crystal, system, method, remark, electron energy at which the ionization cross section peaks [eV]
gaseous SiH3Cl, name: chlorosilane, binary-encounter-Bethe (BEB) theory on Hartree-Fock orbitals with an ωB97M-V threshold, not checked against measurements, 66
gaseous CF3CH2CH3, "name: 1,1,1-trifluoropropane", binary-encounter-Bethe (BEB) theory on Hartree-Fock orbitals with an ωB97M-V threshold, not checked against measurements, 100
gaseous (CH2SiH2)3, "name: 1,3,5-trisilacyclohexane", binary-encounter-Bethe (BEB) theory on Hartree-Fock orbitals with an ωB97M-V threshold, not checked against measurements, 66
gaseous HO2, name: hydroperoxyl radical, binary-encounter-Bethe (BEB) theory on Hartree-Fock orbitals with an ωB97M-V threshold, not checked against measurements, 106
gaseous COCl2, name: carbonyl chloride, binary-encounter-Bethe (BEB) theory on Hartree-Fock orbitals with an ωB97M-V threshold, not checked against measurements, 82
gaseous GeCl4, name: germanium tetrachloride, binary-encounter-Bethe (BEB) theory on Hartree-Fock orbitals with an ωB97M-V threshold, not checked against measurements, 71
gaseous nBuOH, name: 1-butanol, binary-encounter-Bethe (BEB) theory on Hartree-Fock orbitals with an ωB97M-V threshold, not checked against measurements, 80
gaseous CF3SH, name: trifluoromethanethiol, binary-encounter-Bethe (BEB) theory on Hartree-Fock orbitals with an ωB97M-V threshold, not checked against measurements, 99
gaseous HNsBu2, name: di-sec-butylamine, binary-encounter-Bethe (BEB) theory on Hartree-Fock orbitals with an ωB97M-V threshold, not checked against measurements, 76
gaseous nPrCHO, name: butanal, binary-encounter-Bethe (BEB) theory on Hartree-Fock orbitals with an ωB97M-V threshold, not checked against measurements, 82
gaseous CCl2, name: dichloromethylene, binary-encounter-Bethe (BEB) theory on Hartree-Fock orbitals with an ωB97M-V threshold, not checked against measurements, 73
gaseous CF3CH=CHCF3, "name: (E)-1,1,1,4,4,4-hexafluoro-2-butene", binary-encounter-Bethe (BEB) theory on Hartree-Fock orbitals with an ωB97M-V threshold, not checked against measurements, 116
gaseous EtNH2, name: ethylamine, binary-encounter-Bethe (BEB) theory on Hartree-Fock orbitals with an ωB97M-V threshold, not checked against measurements, 78
gaseous Hdmamp, name: 1-dimethylamino-2-methyl-2-propanol, binary-encounter-Bethe (BEB) theory on Hartree-Fock orbitals with an ωB97M-V threshold, not checked against measurements, 80
gaseous CH2CN, name: cyanomethyl radical, binary-encounter-Bethe (BEB) theory on Hartree-Fock orbitals with an ωB97M-V threshold, not checked against measurements, 82
gaseous CH2FCHF2, "name: 1,1,2-trifluoroethane", binary-encounter-Bethe (BEB) theory on Hartree-Fock orbitals with an ωB97M-V threshold, not checked against measurements; its ionization threshold is unsure, 111
gaseous triazole, "name: 1,2,4-triazole", binary-encounter-Bethe (BEB) theory on Hartree-Fock orbitals with an ωB97M-V threshold, not checked against measurements, 85
gaseous SiF3Cl, name: chlorotrifluorosilane, binary-encounter-Bethe (BEB) theory on Hartree-Fock orbitals with an ωB97M-V threshold, not checked against measurements, 100
gaseous SnCl2, name: tin dichloride, binary-encounter-Bethe (BEB) theory on Hartree-Fock orbitals with an ωB97M-V threshold, not checked against measurements, 63
gaseous CF3OCF3, name: bis(trifluoromethyl) ether, binary-encounter-Bethe (BEB) theory on Hartree-Fock orbitals with an ωB97M-V threshold, not checked against measurements, 130
gaseous Hmmp, name: 1-methoxy-2-methyl-2-propanol, binary-encounter-Bethe (BEB) theory on Hartree-Fock orbitals with an ωB97M-V threshold, not checked against measurements, 84
gaseous CO(OH)2, name: carbonic acid, binary-encounter-Bethe (BEB) theory on Hartree-Fock orbitals with an ωB97M-V threshold, not checked against measurements, 102
gaseous SnFCl2, name: dichlorofluorotin, binary-encounter-Bethe (BEB) theory on Hartree-Fock orbitals with an ωB97M-V threshold, not checked against measurements, 75
gaseous pyrazine, -, binary-encounter-Bethe (BEB) theory on Hartree-Fock orbitals with an ωB97M-V threshold, not checked against measurements, 81